DFT results

* Si on the Al sublattice at the metastable structure of the Σ5 (310)[001] symmetric tilt boundary in θ-CuAl2, solute coverage of one atom per 0.91 nm²: r2SCAN (remark: not checked against measurements) solute-induced change in the work of separation per solute atom in the Rice-Wang model, lowest-energy site on either fracture surface (negative = embrittling) -0.13 eV, solute-induced change in work of separation, with the solute at its most stable site on either fracture surface -0.02 J m-2, E(solute at its most stable site on either fracture surface) − E(solute substituted in bulk CuAl2) -0.57 eV
* monoclinic zirconium dioxide [P21/c], Te_O, lowest formation energy configuration for each q: DD-r2SCAN (remark: not checked against measurements) relaxation volume in charge state +2 with the Fermi level at the valence band maximum 19.7 Å^3, relaxation volume at charge +2, Fermi level at the bottom of the conduction band 20.3 Å^3, ∂E^f/∂ε_biax, (001) plane, tensile ε > 0, q = +2, E_F = VBM -295 meV/%, first derivative of the defect formation energy with respect to tensile strain, [100] uniaxial stress, q = +2, Fermi level pinned at the top of the valence band -136 meV/%
* HfZrO4 [Pc], C on O's site next to interstitial H, polar orthorhombic phase, Hf and Zr in alternate (001) planes, charge -1, on the O site with 2 Hf at 2.12 to 2.24 Å and 2 Zr at 2.15 to 2.26 Å, atom: O with 2 Hf at 2.08 to 2.21 Å, 2 Zr at 2.19 to 2.33 Å and 1 C at 2.62 Å, 2.3 Å from the defect: r2SCAN net Bader charge on O in the ground state -1.34 e, defect-induced change in the Bader charge on oxygen 0.00 e
* surface step NiCl* + H* → Ni* + HCl* on a NiSi(111) surface terminated by both Ni and Si: harmonic transition-state theory on r2SCAN+rVV10//rev-vdW-DF2 (remark: the same calculation in rev-vdW-DF2 missed its lab check on barriers) log10 of the forward rate constant in s⁻¹ at 200 °C, per site at unit coverages -11.2, log10 of the forward rate constant in s⁻¹ at 300 °C, per site at unit coverages -6.9, log10 of the forward rate constant in s⁻¹ at 400 °C, per site at unit coverages -3.8, log10 k_b (s⁻¹ per site, unit coverages) at 300 °C 9.3
* the aqueous cleavage of the Si-N bond of Si(NH2)2F-NHSiH3 (a cluster model of silicon nitride) by acid hydrolysis with H3O⁺, 2 further explicit waters, etchant at 1 mol/L, associative path: LC-ωPBE-D3(BJ)/SMD//B3LYP-D4 (remark: this method missed its lab check) ΔG of the reactant complex vs. separated reactants (25 °C) -15.0 kJ mol⁻¹, free energy of the Si–O bond-forming transition state TS1 relative to the isolated reactants at 25 °C -4.9 kJ mol⁻¹, free energy of intermediate 1 (adduct) at 25 °C with respect to the separated reactants -24.7 kJ mol⁻¹, free energy of the second transition state (3 hydrogen transfers) with respect to the isolated reactants at 25 °C -15.8 kJ mol⁻¹, Gibbs free energy of the second intermediate (adduct) relative to the separated reactants at 25 °C -83.2 kJ mol⁻¹, Gibbs energy of the third activated complex (Si-O bond forming) minus the summed Gibbs energies of the individual reactants at 25 °C -58.4 kJ mol⁻¹
* amorphous SiO2 with 4.1 OH per nm², inhibitor layer of hexafluoroacetylacetone (enol) (bound by Hhfac + OH* → C5HO2F6* + H2O), 1.45 nm² cell: r2SCAN+rVV10 (remark: this method missed its lab check on layers' densities and losses; one patch of a glass that a learned potential made; the full layer is unfavourable at 200 °C and 100 Pa; the slab has a lower form; this layer may not form) ΔE_rxn per added molecule, 2.1 → 2.8 nm⁻² 0.46 eV, ΔE_rxn per added molecule, 2.8 → 3.4 nm⁻² 0.83 eV
* symmetric [1-210] tilt GB on the (10-11) plane in hcp Zr: r2SCAN (remark: not checked against measurements) ideal work of cleavage of the bulk crystal on the GB planes 3.40 J m-2
* F adatom on the mixed Al/Co-terminated CoAl(110) surface, fluorine in the energetically favored site, area density 1.5 nm⁻²: rev-vdW-DF2 greatest distance moved by a host atom 0.11 Å, elastic energy of the host crystal 0.12 eV
* the reaction SiCH3* → CH3* + Si* on Co/Si-terminated CoSi(100) precovered with 7.7 O per nm², 1.17 nm² cell: harmonic transition-state theory on optB88-vdW//rev-vdW-DF2 (remark: the same calculation in rev-vdW-DF2 missed its lab check on clean surfaces' barriers; the surface itself rearranges; the layer rearranges into a lower form than its reference; the layer has a lower arrangement that the search missed; counts from the reactant's rearranged layer) log10(k_1/s⁻¹), forward step, T = 200 °C -2.9, log10(k_1/s⁻¹), forward step, T = 300 °C -0.2, log10(k_1/s⁻¹), forward step, T = 400 °C 1.6, log10 k_b (s⁻¹ per site, unit coverages) at 300 °C 3.2
* slab model of the orthorhombic Pca21 HfO2 (111) surface (free-standing, 5 cation layers), polar axis [001], replacements of 3 O by 2 N, 1 per side per 45 Å² cell: r2SCAN+rVV10 (remark: not checked against measurements; includes the effect of the field from its faces' net charge) surface excess energy per unit area, averaged over the top and bottom surfaces and referenced to the crystal and free NH3 and H2O at 0 K 3.721 J m-2, E − E_ref (ref.: bulk monoclinic P21/c with isolated NH3 and H2O at 0 K) 1088.1 meV per cation, reaction energy per 3 O replaced by 2 N in the bare film, consuming NH3 and releasing H2O (negative if favorable) 5.490 eV
* the reaction Ti(N(CH3)2)2(C2H5)Cl* → Ti(N(CH3)2)2(C2H4)Cl* + H* on Al-terminated Al3Ti(110): rev-vdW-DF2 (remark: this method missed its lab check; further bonds break past the saddle) activation barrier relative to the adsorbed reactant 0.53 eV
* bare Pt(111), MoCl5 adsorbed, 1.07 nm² cell: optB88-vdW//r2SCAN+rVV10 (remark: not checked against measurements; includes a change of the surface's moments; its electronic state is in doubt) energy of molecular adsorption, with negative values meaning bound -2.50 eV